DFT results

[r2SCAN] Sc₃P (space group Pnma, No. 62): modulus of rigidity (G) = 51 GPa, Young modulus = 126 GPa
[PBEsol] HfTi3O (space group Pm-3m): modulus of rigidity (G) = 80 GPa, Young modulus = 205 GPa